Calculated properties

compound  symmetry  system  theory  theoretical band gap [eV]
SrMoAsO₂  P4/mmm  -  HSE06 hybrid DFT  0.0
Cs₂La₂Bi₂S  I4/mmm  in the Cs₂Lu₂Bi₂S lattice  HSE06 hybrid DFT  0.0
GaAlSTeSe  P1  -1% biaxial strain in the (100) plane  DFT (PBEsol)  1.8
Y3C2  R-3m  at 1 GPa  mBEEF  0.0